Relaxed structures from a DFT study of interstitial H near the interface of pseudomorphic Al0.5Ga0.5N on GaN(0001)

They can include metastable forms and reference structures, such as a clean host or a free molecule. Learned potentials proposed many of the starting structures, and made any amorphous part.

A periodic cell (Al40Ga120HN160, charge +1), relaxed in r2SCAN:
321
Lattice="12.7344 0 0 0 11.0283 0 0 0 25.6158" pbc="T T T"
N 0.001 1.84 0.731
N 3.181 1.834 0.698
N 6.368 1.837 0.743
N 9.548 1.839 0.685
N 1.586 4.597 0.698
N 4.776 4.597 0.746
N 7.959 4.597 0.698
N 11.143 4.597 0.731
N 3.181 7.356 0.743
N 6.368 7.354 0.698
N 9.552 7.354 0.731
N 12.731 7.352 0.685
N 1.592 10.111 0.731
N 4.772 10.108 0.688
N 7.96 10.111 0.732
N 11.14 10.109 0.684
Ga 11.136 0.917 1.344
Ga 9.547 3.673 1.35
Ga 12.727 9.188 1.345
Ga 1.593 0.921 1.362
Ga 4.769 0.914 1.355
Ga 7.966 0.922 1.362
Ga 0.002 3.679 1.362
Ga 3.175 3.672 1.354
Ga 6.374 3.679 1.365
Ga 1.582 6.433 1.354
Ga 4.78 6.44 1.366
Ga 7.956 6.433 1.354
Ga 11.147 6.437 1.358
Ga 3.187 9.197 1.363
Ga 6.362 9.191 1.351
Ga 9.556 9.194 1.357
N 1.591 0.92 3.312
N 4.772 0.918 3.309
N 7.96 0.92 3.312
N 11.139 0.919 3.3
N 0 3.677 3.312
N 3.18 3.676 3.308
N 6.368 3.678 3.315
N 9.548 3.675 3.305
N 1.588 6.433 3.308
N 4.776 6.436 3.315
N 7.956 6.433 3.308
N 11.143 6.435 3.309
N 3.184 9.193 3.313
N 6.364 9.191 3.306
N 9.551 9.192 3.308
N 12.731 9.19 3.301
Ga 3.182 1.839 3.945
Ga 6.366 1.838 3.942
Ga 9.551 1.839 3.943
Ga 12.731 1.838 3.939
Ga 1.59 4.596 3.945
Ga 4.773 4.595 3.942
Ga 7.959 4.596 3.945
Ga 11.14 4.596 3.94
Ga 3.181 7.353 3.942
Ga 6.367 7.354 3.945
Ga 9.549 7.353 3.939
Ga 12.733 7.354 3.943
Ga 1.588 10.109 3.94
Ga 4.775 10.11 3.947
Ga 7.958 10.109 3.94
Ga 11.142 10.111 3.939
N 3.182 1.839 5.9
N 6.365 1.839 5.898
N 9.549 1.839 5.897
N 12.732 1.838 5.896
N 1.591 4.596 5.9
N 4.773 4.595 5.899
N 7.957 4.596 5.9
N 11.14 4.595 5.896
N 3.182 7.352 5.898
N 6.366 7.352 5.9
N 9.549 7.352 5.896
N 12.733 7.353 5.898
N 1.59 10.11 5.896
N 4.774 10.11 5.901
N 7.957 10.11 5.896
N 11.141 10.11 5.894
Ga 1.589 0.919 6.528
Ga 4.774 0.92 6.53
Ga 7.957 0.919 6.528
Ga 11.141 0.919 6.526
Ga 3.182 3.677 6.53
Ga 6.365 3.676 6.53
Ga 9.549 3.677 6.528
Ga 12.732 3.676 6.528
Ga 1.59 6.434 6.529
Ga 4.773 6.433 6.53
Ga 7.958 6.434 6.529
Ga 11.14 6.434 6.527
Ga 3.181 9.19 6.528
Ga 6.366 9.19 6.529
Ga 9.549 9.191 6.526
Ga 12.732 9.191 6.526
N 1.59 0.919 8.487
N 4.773 0.921 8.488
N 7.956 0.919 8.487
N 11.14 0.918 8.482
N 3.182 3.677 8.488
N 6.364 3.677 8.491
N 9.548 3.676 8.485
N 12.732 3.676 8.487
N 1.59 6.433 8.487
N 4.773 6.432 8.491
N 7.956 6.433 8.488
N 11.14 6.433 8.484
N 3.18 9.189 8.487
N 6.365 9.189 8.485
N 9.549 9.19 8.484
N 12.731 9.191 8.482
Ga 3.182 1.839 9.114
Ga 6.365 1.838 9.117
Ga 9.551 1.838 9.11
Ga 12.73 1.837 9.113
Ga 1.59 4.595 9.114
Ga 4.772 4.595 9.12
Ga 7.958 4.595 9.115
Ga 11.139 4.596 9.113
Ga 3.181 7.351 9.117
Ga 6.365 7.353 9.115
Ga 9.549 7.353 9.113
Ga 12.732 7.354 9.111
Ga 1.587 10.108 9.113
Ga 4.774 10.109 9.11
Ga 7.957 10.108 9.113
Ga 11.141 10.11 9.112
N 3.182 1.841 11.076
N 6.364 1.839 11.082
N 9.552 1.838 11.067
N 12.727 1.836 11.072
N 1.592 4.595 11.076
N 4.771 4.594 11.087
N 7.957 4.594 11.076
N 11.137 4.595 11.073
N 3.181 7.35 11.082
N 6.365 7.353 11.076
N 9.547 7.352 11.073
N 12.732 7.354 11.068
N 1.585 10.107 11.073
N 4.775 10.11 11.066
N 7.956 10.107 11.073
N 11.142 10.11 11.069
Ga 1.585 0.918 11.692
Ga 4.771 0.915 11.7
Ga 7.963 0.918 11.692
Ga 11.138 0.916 11.708
Ga 3.178 3.675 11.71
Ga 6.366 3.677 11.703
Ga 9.55 3.672 11.703
Ga 12.729 3.674 11.692
Ga 1.583 6.434 11.701
Ga 4.774 6.434 11.703
Ga 7.959 6.434 11.702
Ga 11.141 6.434 11.696
Ga 3.181 9.195 11.692
Ga 6.364 9.193 11.703
Ga 9.551 9.191 11.697
Ga 12.728 9.189 11.707
N 1.615 0.935 13.647
N 7.994 0.935 13.648
N 0.024 3.691 13.647
N 3.211 9.214 13.648
N 4.742 0.896 13.67
N 11.109 0.9 13.678
N 3.152 3.659 13.7
N 6.394 3.696 13.677
N 9.521 3.655 13.671
N 1.552 6.419 13.67
N 4.804 6.449 13.678
N 7.931 6.418 13.67
N 11.171 6.451 13.653
N 6.335 9.177 13.672
N 9.582 9.209 13.653
N 12.699 9.172 13.677
Al 3.179 1.82 14.235
Ga 6.37 1.819 14.247
Al 1.573 4.603 14.235
Al 7.973 4.602 14.238
Ga 3.166 7.364 14.247
Al 6.38 7.362 14.238
Al 9.552 1.838 14.254
Ga 12.73 1.838 14.265
Ga 4.774 4.596 14.265
Ga 11.14 4.596 14.263
Ga 9.554 7.356 14.266
Al 12.727 7.355 14.254
Ga 1.585 10.11 14.264
Al 4.774 10.106 14.251
Ga 7.963 10.109 14.264
Al 11.141 10.11 14.256
N 3.143 1.788 16.132
N 1.528 4.587 16.132
N 7.951 4.586 16.131
N 6.354 7.353 16.132
N 6.403 1.829 16.207
N 9.518 1.82 16.154
N 0.027 1.857 16.229
N 11.169 4.615 16.227
N 12.697 7.334 16.153
N 3.192 7.388 16.206
N 9.581 7.37 16.229
N 1.612 10.125 16.227
N 4.741 10.088 16.152
N 7.994 10.125 16.227
N 11.108 10.091 16.154
N 4.803 4.613 16.321
Ga 3.081 3.619 16.708
Al 6.45 3.634 16.715
Al 4.779 6.528 16.714
Al 1.58 0.909 16.793
Ga 4.769 0.906 16.792
Al 7.973 0.911 16.792
Ga 11.133 0.912 16.799
Ga 9.555 3.67 16.799
Al 12.72 3.678 16.793
Ga 1.574 6.437 16.793
Ga 7.958 6.434 16.793
Al 11.144 6.437 16.794
Al 3.177 9.206 16.791
Ga 6.367 9.2 16.797
Al 9.557 9.192 16.794
Ga 12.72 9.184 16.799
N 6.435 3.676 18.63
Ga 4.774 4.596 18.593
N 4.808 6.495 18.63
N 1.627 0.941 18.688
N 7.991 0.941 18.689
N 3.127 3.645 18.703
N 0.035 3.698 18.688
N 11.176 6.453 18.689
N 3.217 9.21 18.688
N 9.584 9.21 18.69
N 4.743 0.905 18.754
N 11.109 0.901 18.759
N 9.515 3.659 18.759
N 1.562 6.414 18.755
N 7.92 6.412 18.755
N 6.333 9.171 18.758
N 12.701 9.171 18.759
Ga 0.004 1.842 19.333
Al 3.179 1.829 19.33
Ga 6.373 1.833 19.334
Al 9.546 1.835 19.332
Al 1.58 4.598 19.33
Al 7.958 4.598 19.331
Ga 11.148 4.601 19.334
Ga 3.18 7.362 19.334
Al 6.367 7.352 19.331
Ga 9.558 7.358 19.333
Al 12.726 7.351 19.331
Ga 1.595 10.114 19.333
Al 4.769 10.106 19.331
Ga 7.968 10.113 19.333
Al 11.136 10.107 19.332
H 4.772 4.594 20.508
N 3.147 1.824 21.221
N 9.513 1.818 21.223
N 1.56 4.572 21.221
N 7.914 4.571 21.223
N 6.322 7.329 21.222
N 12.7 7.329 21.223
N 4.738 10.094 21.223
N 11.105 10.087 21.223
N 0.03 1.857 21.293
N 6.398 1.861 21.293
N 11.172 4.614 21.292
N 3.218 7.371 21.293
N 9.576 7.368 21.293
N 1.621 10.128 21.292
N 7.989 10.127 21.292
N 4.801 4.612 21.517
Al 1.59 0.918 21.869
Ga 4.765 0.915 21.876
Al 7.967 0.918 21.87
Ga 11.132 0.912 21.868
Ga 3.119 3.64 21.929
Al 6.418 3.651 21.929
Ga 9.546 3.67 21.869
Al 12.732 3.679 21.87
Ga 1.58 6.429 21.875
Ga 7.947 6.428 21.874
Al 11.145 6.437 21.869
Al 4.778 6.493 21.929
Al 3.184 9.2 21.87
Ga 6.359 9.192 21.87
Al 9.555 9.192 21.869
Ga 12.722 9.184 21.868
N 1.628 0.941 23.761
N 4.739 0.901 23.829
N 7.993 0.941 23.762
N 11.107 0.9 23.823
N 0.036 3.699 23.761
N 6.411 3.692 23.8
N 9.515 3.658 23.825
N 1.558 6.413 23.828
N 7.921 6.413 23.828
N 4.81 6.466 23.8
N 11.177 6.455 23.761
N 3.218 9.212 23.762
N 6.332 9.171 23.825
N 9.585 9.211 23.761
N 12.699 9.171 23.823
N 3.14 3.652 23.861
Ga 0.004 1.842 24.399
Al 3.177 1.829 24.424
Ga 6.374 1.831 24.418
Al 9.547 1.837 24.406
Al 1.579 4.596 24.424
Ga 4.78 4.599 24.423
Al 7.963 4.597 24.424
Ga 11.147 4.6 24.399
Ga 3.18 7.363 24.418
Al 6.37 7.357 24.424
Ga 9.556 7.357 24.399
Al 12.729 7.352 24.406
Ga 1.594 10.113 24.399
Al 4.771 10.107 24.409
Ga 7.966 10.113 24.4
Al 11.139 10.108 24.404

A periodic cell (Al40Ga120HN160, net moment 1 μB), relaxed in r2SCAN:
321
Lattice="12.7344 0 0 0 11.0283 0 0 0 25.6158" pbc="T T T"
N 0.009 1.845 0.73
N 3.188 1.843 0.688
N 6.378 1.845 0.736
N 9.557 1.842 0.687
N 1.597 4.601 0.681
N 4.784 4.598 0.74
N 7.965 4.598 0.691
N 11.152 4.601 0.73
N 0.009 7.355 0.681
N 3.194 7.359 0.73
N 6.378 7.359 0.7
N 9.563 7.358 0.734
N 1.598 10.117 0.739
N 4.785 10.117 0.699
N 7.971 10.116 0.737
N 11.15 10.112 0.687
Ga 4.777 0.925 1.348
Ga 11.145 0.92 1.342
Ga 3.182 3.679 1.345
Ga 9.554 3.677 1.344
Ga 1.596 6.436 1.341
Ga 7.965 6.434 1.348
Ga 0.002 9.19 1.344
Ga 1.603 0.929 1.357
Ga 7.972 0.928 1.358
Ga 0.013 3.685 1.352
Ga 6.381 3.684 1.36
Ga 4.788 6.442 1.355
Ga 11.159 6.441 1.354
Ga 3.197 9.199 1.354
Ga 6.372 9.194 1.351
Ga 9.565 9.198 1.357
N 1.597 0.923 3.31
N 4.777 0.923 3.305
N 7.965 0.923 3.311
N 11.145 0.92 3.3
N 0.006 3.68 3.306
N 3.184 3.678 3.302
N 6.373 3.68 3.312
N 9.553 3.678 3.301
N 1.594 6.435 3.3
N 4.781 6.437 3.309
N 7.962 6.434 3.304
N 11.149 6.437 3.307
N 0.002 9.191 3.301
N 3.189 9.194 3.309
N 6.37 9.193 3.307
N 9.557 9.194 3.31
Ga 0.002 1.841 3.936
Ga 3.187 1.842 3.942
Ga 6.37 1.84 3.939
Ga 9.556 1.841 3.94
Ga 1.595 4.599 3.94
Ga 4.777 4.598 3.937
Ga 7.964 4.598 3.942
Ga 11.146 4.597 3.936
Ga 0.005 7.354 3.94
Ga 3.186 7.354 3.936
Ga 6.372 7.355 3.941
Ga 9.555 7.354 3.937
Ga 1.594 10.111 3.936
Ga 4.779 10.113 3.941
Ga 7.963 10.112 3.939
Ga 11.148 10.112 3.94
N -0.001 1.838 5.893
N 3.184 1.839 5.897
N 6.366 1.838 5.896
N 9.55 1.838 5.895
N 1.591 4.596 5.896
N 4.774 4.595 5.894
N 7.959 4.596 5.896
N 11.142 4.595 5.893
N 0 7.352 5.895
N 3.183 7.352 5.894
N 6.367 7.353 5.897
N 9.55 7.352 5.894
N 1.591 10.109 5.893
N 4.775 10.11 5.897
N 7.958 10.11 5.896
N 11.143 10.11 5.895
Ga 1.59 0.918 6.527
Ga 4.775 0.919 6.529
Ga 7.958 0.919 6.529
Ga 11.142 0.919 6.527
Ga -0.001 3.676 6.527
Ga 3.183 3.677 6.529
Ga 6.365 3.676 6.529
Ga 9.55 3.676 6.527
Ga 1.591 6.434 6.528
Ga 4.774 6.433 6.528
Ga 7.958 6.434 6.528
Ga 11.141 6.433 6.527
Ga 0 9.19 6.528
Ga 3.182 9.19 6.528
Ga 6.366 9.191 6.529
Ga 9.55 9.19 6.527
N 1.587 0.916 8.484
N 4.771 0.916 8.484
N 7.953 0.917 8.486
N 11.137 0.917 8.481
N 3.179 3.674 8.484
N 6.361 3.674 8.486
N 9.544 3.674 8.482
N 12.729 3.673 8.485
N 1.587 6.431 8.484
N 4.769 6.431 8.486
N 7.953 6.431 8.483
N 11.137 6.431 8.484
N 3.179 9.187 8.486
N 6.362 9.188 8.484
N 9.545 9.188 8.484
N 12.73 9.188 8.483
Ga 3.18 1.835 9.116
Ga 6.361 1.836 9.12
Ga 9.546 1.836 9.116
Ga 12.728 1.833 9.116
Ga 1.588 4.593 9.116
Ga 4.769 4.593 9.12
Ga 7.954 4.593 9.116
Ga 11.135 4.591 9.114
Ga 3.177 7.349 9.12
Ga 9.543 7.35 9.116
Ga 6.362 7.351 9.118
Ga 12.73 7.35 9.115
Ga 1.587 10.106 9.118
Ga 4.771 10.107 9.118
Ga 7.952 10.107 9.118
Ga 11.138 10.108 9.114
N 3.178 1.833 11.07
N 6.356 1.833 11.078
N 9.543 1.835 11.07
N 12.724 1.828 11.073
N 1.585 4.59 11.072
N 4.765 4.591 11.077
N 7.951 4.592 11.071
N 11.128 4.587 11.07
N 3.171 7.346 11.078
N 6.357 7.349 11.073
N 9.535 7.347 11.073
N 12.726 7.349 11.071
N 1.584 10.102 11.076
N 4.768 10.105 11.074
N 7.947 10.105 11.076
N 11.135 10.106 11.067
Ga 1.586 0.914 11.703
Ga 4.765 0.913 11.716
Ga 7.951 0.916 11.704
Ga 11.13 0.912 11.712
Ga 3.176 3.668 11.71
Ga 6.359 3.674 11.706
Ga 9.538 3.67 11.713
Ga 12.722 3.668 11.695
Ga 1.58 6.427 11.713
Ga 4.765 6.43 11.708
Ga 7.945 6.428 11.713
Ga 11.129 6.427 11.694
Ga 3.176 9.185 11.709
Ga 6.357 9.185 11.715
Ga 9.542 9.187 11.701
Ga 12.723 9.188 11.708
N 0.011 3.679 13.643
N 11.151 6.441 13.642
N 1.615 0.928 13.657
N 4.735 0.894 13.682
N 7.979 0.933 13.657
N 11.097 0.893 13.677
N 3.147 3.646 13.673
N 6.385 3.691 13.659
N 9.504 3.652 13.679
N 1.543 6.405 13.682
N 4.79 6.448 13.664
N 7.91 6.41 13.678
N 3.205 9.198 13.664
N 6.327 9.168 13.679
N 9.57 9.204 13.653
N 12.692 9.172 13.67
Al 1.576 4.569 14.237
Al 12.705 7.351 14.236
Al 3.174 1.829 14.264
Ga 6.358 1.836 14.276
Al 9.539 1.833 14.261
Ga 12.723 1.825 14.269
Ga 4.763 4.592 14.279
Al 7.945 4.591 14.263
Ga 11.13 4.588 14.268
Ga 3.167 7.344 14.287
Ga 9.534 7.348 14.267
Al 6.353 7.35 14.263
Ga 1.583 10.101 14.277
Al 4.768 10.103 14.264
Ga 7.95 10.106 14.275
Al 11.13 10.103 14.259
N 1.534 4.525 16.117
N 12.648 7.335 16.116
N 0.016 1.828 16.225
N 3.141 1.808 16.161
N 9.508 1.813 16.157
N 6.388 1.857 16.235
N 4.788 4.613 16.241
N 7.911 4.574 16.159
N 11.156 4.602 16.228
N 6.316 7.337 16.156
N 9.553 7.367 16.222
N 1.614 10.112 16.239
N 4.739 10.085 16.157
N 7.98 10.127 16.234
N 11.097 10.079 16.154
N 3.171 7.349 16.265
Ga 1.505 6.381 16.71
Al 1.587 0.908 16.803
Ga 4.762 0.913 16.804
Al 7.954 0.921 16.8
Ga 11.12 0.899 16.8
Al 12.713 3.647 16.79
Ga 3.158 3.665 16.796
Al 6.357 3.681 16.805
Ga 9.526 3.664 16.803
Al 4.769 6.437 16.813
Ga 7.933 6.427 16.802
Al 11.111 6.427 16.789
Al 3.186 9.19 16.812
Ga 6.354 9.186 16.809
Al 9.543 9.187 16.797
Ga 12.714 9.171 16.793
N 1.134 6.16 18.593
N 1.623 0.925 18.7
N 7.989 0.945 18.695
N 12.701 3.6 18.685
N 6.391 3.712 18.699
N 11.079 6.438 18.683
N 4.911 6.463 18.699
N 9.58 9.206 18.694
N 3.286 9.315 18.697
N 4.762 0.943 18.765
N 11.088 0.869 18.761
N 9.496 3.644 18.763
N 3.132 3.664 18.76
N 7.932 6.411 18.762
N 6.351 9.187 18.775
N 12.703 9.15 18.759
H 2.002 6.665 18.975
Al 3.178 1.836 19.333
Al 9.542 1.829 19.334
Ga 12.716 1.786 19.34
Ga 6.385 1.87 19.34
Al 1.503 4.475 19.322
Ga 4.771 4.618 19.345
Al 7.948 4.596 19.336
Ga 11.126 4.583 19.325
Al 12.601 7.331 19.321
Al 6.421 7.363 19.349
Ga 9.524 7.358 19.343
Ga 1.613 10.096 19.344
Ga 7.979 10.127 19.341
Al 11.133 10.091 19.332
Al 4.82 10.175 19.349
Ga 3.466 7.529 19.454
N 3.154 1.827 21.228
N 9.524 1.819 21.229
N 1.557 4.579 21.21
N 7.931 4.583 21.231
N 6.361 7.344 21.243
N 12.709 7.33 21.21
N 4.765 10.116 21.242
N 11.118 10.085 21.227
N 0.034 1.851 21.302
N 6.411 1.871 21.303
N 4.813 4.627 21.308
N 11.177 4.614 21.291
N 9.593 7.377 21.306
N 1.639 10.129 21.306
N 8.005 10.137 21.304
N 3.293 7.418 21.403
Ga 1.615 6.445 21.84
Al 1.603 0.927 21.871
Ga 4.78 0.938 21.879
Al 7.972 0.93 21.874
Ga 11.138 0.911 21.872
Al 0.004 3.68 21.867
Ga 3.179 3.682 21.866
Al 6.381 3.689 21.875
Ga 9.547 3.672 21.867
Al 4.827 6.44 21.916
Ga 7.971 6.432 21.884
Al 11.157 6.434 21.87
Ga 0.005 9.184 21.865
Al 3.215 9.236 21.916
Ga 6.375 9.198 21.883
Al 9.566 9.197 21.875
N 1.636 0.948 23.766
N 4.752 0.913 23.836
N 8.004 0.946 23.769
N 11.116 0.902 23.83
N 0.045 3.704 23.761
N 3.158 3.665 23.826
N 6.414 3.704 23.769
N 9.525 3.661 23.828
N 1.574 6.422 23.809
N 7.94 6.419 23.839
N 4.84 6.454 23.799
N 11.192 6.458 23.763
N 3.233 9.238 23.798
N 6.345 9.179 23.841
N 9.598 9.217 23.769
N 12.712 9.174 23.825
Ga 0.013 1.848 24.394
Al 3.188 1.846 24.407
Al 9.557 1.841 24.406
Ga 6.384 1.85 24.402
Al 1.598 4.604 24.397
Ga 4.791 4.598 24.408
Al 7.967 4.598 24.409
Ga 11.156 4.603 24.395
Al 0.013 7.354 24.398
Ga 3.204 7.365 24.39
Al 6.385 7.359 24.422
Ga 9.572 7.361 24.4
Ga 1.602 10.124 24.407
Al 4.789 10.124 24.421
Ga 7.977 10.12 24.402
Al 11.151 10.111 24.405

A periodic cell (Al40Ga120HN160, net moment 1 μB), relaxed in r2SCAN:
321
Lattice="12.7344 0 0 0 11.0283 0 0 0 25.6158" pbc="T T T"
N 0.002 1.837 0.738
N 3.182 1.834 0.693
N 6.369 1.84 0.727
N 9.55 1.838 0.681
N 1.591 4.595 0.695
N 4.78 4.599 0.739
N 7.958 4.595 0.681
N 11.142 4.598 0.738
N 3.189 7.356 0.739
N 6.366 7.352 0.681
N 9.553 7.354 0.727
N 12.73 7.354 0.693
N 1.594 10.11 0.728
N 4.774 10.109 0.681
N 7.961 10.111 0.726
N 11.141 10.109 0.681
Ga 4.773 0.915 1.348
Ga 11.135 0.915 1.348
Ga 9.543 3.673 1.348
Ga 7.954 6.431 1.344
Ga 6.363 9.188 1.343
Ga 12.729 9.19 1.349
Ga 1.598 0.92 1.365
Ga 7.965 0.923 1.355
Ga 0.004 3.679 1.363
Ga 3.18 3.672 1.351
Ga 6.376 3.679 1.36
Ga 1.587 6.433 1.352
Ga 4.785 6.439 1.365
Ga 11.146 6.439 1.364
Ga 3.191 9.197 1.361
Ga 9.556 9.194 1.355
N 1.594 0.92 3.312
N 4.775 0.918 3.301
N 7.962 0.921 3.304
N 11.141 0.918 3.301
N 0.002 3.678 3.311
N 3.183 3.676 3.304
N 6.37 3.678 3.309
N 9.549 3.675 3.301
N 1.591 6.433 3.304
N 4.778 6.435 3.311
N 7.958 6.433 3.298
N 11.145 6.435 3.311
N -0.001 9.191 3.302
N 3.186 9.193 3.31
N 6.366 9.19 3.297
N 9.554 9.192 3.305
Ga -0.001 1.838 3.942
Ga 3.186 1.839 3.945
Ga 6.368 1.838 3.939
Ga 9.552 1.839 3.943
Ga 1.593 4.596 3.946
Ga 4.776 4.595 3.941
Ga 7.961 4.597 3.943
Ga 11.142 4.595 3.941
Ga 0.001 7.354 3.945
Ga 3.184 7.353 3.942
Ga 6.37 7.354 3.943
Ga 9.55 7.353 3.939
Ga 1.592 10.109 3.944
Ga 4.778 10.11 3.943
Ga 7.959 10.109 3.936
Ga 11.143 10.11 3.943
N 0 1.839 5.897
N 3.184 1.84 5.899
N 6.367 1.839 5.894
N 9.552 1.839 5.896
N 1.593 4.596 5.899
N 4.775 4.596 5.896
N 7.96 4.596 5.896
N 11.143 4.596 5.896
N 0.001 7.353 5.899
N 3.183 7.352 5.897
N 6.367 7.353 5.896
N 9.552 7.353 5.894
N 1.592 10.11 5.898
N 4.776 10.11 5.896
N 7.959 10.11 5.89
N 11.144 10.11 5.896
Ga 1.592 0.921 6.532
Ga 4.776 0.92 6.529
Ga 7.959 0.919 6.526
Ga 11.144 0.92 6.53
Ga 0 3.677 6.532
Ga 3.184 3.677 6.532
Ga 6.367 3.677 6.529
Ga 9.552 3.677 6.529
Ga 1.593 6.434 6.532
Ga 4.775 6.434 6.531
Ga 7.96 6.434 6.527
Ga 11.143 6.433 6.531
Ga 0 9.19 6.53
Ga 3.184 9.19 6.53
Ga 6.369 9.191 6.527
Ga 9.55 9.191 6.527
N 1.592 0.922 8.493
N 4.775 0.921 8.486
N 7.96 0.919 8.484
N 11.145 0.921 8.487
N 0.002 3.678 8.493
N 3.183 3.678 8.49
N 6.367 3.677 8.488
N 9.553 3.678 8.486
N 1.593 6.432 8.491
N 4.775 6.433 8.492
N 7.96 6.434 8.482
N 11.145 6.433 8.492
N 0.001 9.189 8.487
N 3.184 9.189 8.489
N 6.369 9.191 8.482
N 9.551 9.191 8.485
Ga -0.001 1.841 9.123
Ga 3.186 1.842 9.12
Ga 6.368 1.837 9.114
Ga 9.551 1.839 9.112
Ga 1.593 4.596 9.123
Ga 4.774 4.594 9.121
Ga 7.961 4.597 9.111
Ga 11.144 4.594 9.123
Ga 0.004 7.352 9.12
Ga 3.181 7.351 9.122
Ga 6.37 7.354 9.111
Ga 9.55 7.353 9.114
Ga 1.591 10.109 9.114
Ga 4.778 10.11 9.112
Ga 7.959 10.109 9.115
Ga 11.143 10.11 9.112
N 3.187 1.845 11.084
N 6.367 1.836 11.075
N 9.55 1.839 11.07
N 12.731 1.843 11.091
N 1.594 4.597 11.09
N 4.77 4.592 11.089
N 7.962 4.598 11.07
N 11.144 4.591 11.09
N 3.177 7.35 11.089
N 0.006 7.352 11.084
N 6.372 7.355 11.07
N 9.547 7.353 11.076
N 1.589 10.109 11.075
N 4.779 10.111 11.07
N 7.957 10.108 11.077
N 11.143 10.111 11.07
Ga 1.593 0.918 11.693
Ga 4.779 0.917 11.704
Ga 7.96 0.919 11.698
Ga 11.135 0.917 11.704
Ga 0.006 3.681 11.72
Ga 3.178 3.678 11.726
Ga 6.373 3.675 11.692
Ga 9.546 3.672 11.704
Ga 1.59 6.428 11.726
Ga 4.782 6.437 11.691
Ga 7.957 6.433 11.707
Ga 11.139 6.437 11.693
Ga 3.186 9.196 11.692
Ga 6.367 9.19 11.707
Ga 9.551 9.192 11.697
Ga 12.732 9.194 11.704
N 1.624 0.931 13.651
N 4.752 0.9 13.675
N 7.991 0.937 13.657
N 11.105 0.899 13.676
N 0.041 3.7 13.704
N 3.147 3.664 13.725
N 6.406 3.691 13.651
N 9.516 3.655 13.675
N 1.562 6.408 13.725
N 7.929 6.415 13.68
N 4.817 6.457 13.65
N 11.168 6.456 13.651
N 3.219 9.217 13.651
N 6.34 9.173 13.68
N 9.581 9.209 13.656
N 12.702 9.179 13.676
Al 3.188 1.819 14.236
Ga 12.732 1.817 14.247
Ga 4.8 4.605 14.244
Ga 11.124 4.605 14.247
Ga 3.206 7.367 14.244
Al 12.718 7.364 14.237
Ga 6.373 1.838 14.265
Al 9.548 1.838 14.255
Al 1.594 4.596 14.311
Al 7.961 4.596 14.252
Al 6.376 7.357 14.254
Ga 9.547 7.357 14.266
Ga 1.594 10.106 14.263
Al 4.783 10.111 14.252
Ga 7.961 10.112 14.268
Al 11.137 10.11 14.252
N 3.159 1.78 16.133
N 12.671 7.359 16.133
N 0.019 1.82 16.208
N 9.515 1.821 16.156
N 6.399 1.858 16.232
N 4.841 4.624 16.208
N 7.928 4.58 16.152
N 11.139 4.622 16.208
N 6.34 7.335 16.154
N 3.243 7.396 16.208
N 9.576 7.372 16.231
N 1.622 10.121 16.23
N 4.754 10.09 16.152
N 7.989 10.128 16.233
N 11.099 10.089 16.152
N 1.56 4.577 16.329
Ga 3.304 3.598 16.712
Al 12.628 3.614 16.717
Ga 1.584 6.577 16.712
Al 1.593 0.911 16.788
Ga 4.788 0.897 16.8
Al 7.963 0.92 16.795
Ga 11.116 0.9 16.8
Al 6.394 3.678 16.794
Ga 9.524 3.67 16.8
Al 4.794 6.444 16.789
Ga 7.953 6.43 16.799
Al 11.133 6.439 16.789
Al 3.202 9.213 16.793
Ga 6.367 9.184 16.799
Al 9.549 9.191 16.795
Ga 12.713 9.208 16.799
Al 1.594 4.597 18.457
N 12.73 3.674 18.62
N 1.626 0.944 18.683
N 7.994 0.94 18.69
N 3.175 3.646 18.694
N 6.401 3.699 18.689
N 1.562 6.442 18.694
N 4.808 6.453 18.684
N 11.182 6.45 18.684
N 3.22 9.21 18.688
N 9.587 9.21 18.69
N 4.741 0.902 18.76
N 11.111 0.9 18.761
N 9.519 3.659 18.761
N 7.927 6.415 18.761
N 6.335 9.171 18.761
N 12.702 9.17 18.759
Ga 0.009 1.841 19.329
Al 3.175 1.838 19.326
Ga 6.376 1.843 19.332
Al 9.545 1.835 19.331
Ga 4.784 4.605 19.329
Al 7.955 4.595 19.332
Ga 11.15 4.603 19.33
Al 12.729 7.345 19.326
Ga 3.196 7.356 19.328
Al 6.365 7.351 19.331
Ga 9.558 7.357 19.331
Ga 1.6 10.114 19.33
Al 4.773 10.107 19.332
Ga 7.967 10.114 19.332
Al 11.136 10.105 19.332
H 1.603 4.601 20.454
N 3.148 1.827 21.217
N 9.515 1.818 21.222
N 7.924 4.576 21.221
N 6.329 7.329 21.221
N 12.707 7.329 21.217
N 4.741 10.09 21.221
N 11.107 10.088 21.222
N 0.03 1.863 21.289
N 6.399 1.857 21.292
N 4.804 4.611 21.288
N 11.179 4.609 21.289
N 3.211 7.372 21.287
N 9.587 7.368 21.291
N 1.624 10.133 21.291
N 7.991 10.126 21.292
N 1.561 4.578 21.462
Al 1.597 0.927 21.87
Ga 4.771 0.911 21.866
Al 7.963 0.92 21.867
Ga 11.129 0.91 21.867
Ga 3.228 3.642 21.923
Al 6.378 3.679 21.867
Ga 9.536 3.67 21.867
Al 12.691 3.652 21.922
Al 4.78 6.437 21.87
Ga 7.951 6.429 21.867
Al 11.151 6.435 21.869
Ga 1.584 6.489 21.923
Al 3.191 9.201 21.867
Ga 6.36 9.184 21.866
Al 9.555 9.191 21.867
Ga 12.724 9.191 21.866
N 1.629 0.943 23.761
N 4.74 0.9 23.821
N 7.995 0.941 23.758
N 11.109 0.899 23.821
N 0.028 3.692 23.793
N 6.403 3.699 23.758
N 9.517 3.658 23.821
N 7.925 6.414 23.82
N 4.81 6.454 23.76
N 11.183 6.454 23.76
N 3.221 9.211 23.758
N 6.333 9.17 23.82
N 9.588 9.211 23.757
N 12.7 9.171 23.821
N 3.159 3.652 23.856
N 1.559 6.425 23.856
Ga 0.004 1.832 24.414
Al 3.183 1.829 24.421
Ga 6.373 1.842 24.397
Al 9.547 1.837 24.404
Al 1.589 4.594 24.424
Ga 4.79 4.602 24.415
Al 7.956 4.594 24.404
Ga 11.14 4.602 24.413
Ga 3.197 7.362 24.415
Al 6.366 7.351 24.403
Ga 9.556 7.356 24.396
Al 12.726 7.356 24.421
Ga 1.598 10.113 24.398
Al 4.774 10.108 24.404
Ga 7.965 10.113 24.395
Al 11.138 10.107 24.404
